Calculated properties

DFT-HSE06 gives Na2TaNbO6 [R3] a calculated widest band gap in the vicinity of the Fermi level of 4.092 eV and a calculated electronic gap between occupied and empty levels of 4.092 eV.
DFT-PBEsol gives the neutral point defect V_Cd in cubic perovskite CsCdF3 (40-atom supercell) (remark: doubtful: the moment doesn't fit the electron count, so bands are partly filled on this k-mesh) a total magnetic moment per cell of 0.750 μB and a largest atomic spin magnetic moment of 0.034 μB.
DFT-HSE06 gives a sheet of VCl3 a VBM depth below vacuum of 7.9 eV.
DFT-PBE predicts that Li3AgPd2H4 [Amm2] (remark: doubtful: it relaxed to a cell whose proportions differ from the given one's by over 8%) has a compression modulus of 55 GPa.
MS2 predicts that the neutral point defect V_Sb (site 2 of 2) in GeSb2Se4 [R3m] (28-atom host supercell, chemical potentials taken from the elemental phases) (remark: doubtful: it includes the strain energy of another functional's geometry) has a defect formation energy of 0.8 eV.
DFT-PBE gives a (0 1 0)-oriented surface of NbVO5 [Cm] (film thickness 5.5 Å) (remark: doubtful: it includes the strain energy of another functional's geometry) a surface energy γ of 0.4 J m-2.
MACE-MPA-0 (machine-learned potential) predicts that Ti2TaAlC2 [P6_3mc] has an elastic stiffness c44 of 123.2 GPa and a Poisson's ratio from the Hill-averaged bulk and shear moduli of 0.221.
DFT-PBEsol gives Zn2InGaAl2O8 [C2/m] a volume of 11 A^3/atom.
PET-OMat-S (machine-learned potential) gives a (0001)-oriented surface of hexagonal Na3Sb [P6_3/mmc] (film thickness 4.8 Å) a surface energy γ of 0.3 J m-2.
DFT-PBEsol predicts that a (111) slab of Pt3Zn (thickness ≈ 9 Å) has an E_vac − EF of 5.3 eV.
PBE+D3(BJ) gives a two-dimensional (2D) nanosheet of HfSnS4 [C2/m] (1 ML) a VBM depth below vacuum of 6.6 eV.
PBE+D3 gives a (0 1 0)-oriented surface of InGaAlSb3 [Cm] (film thickness 6.6 Å) a VBM depth below vacuum of 4.6 eV.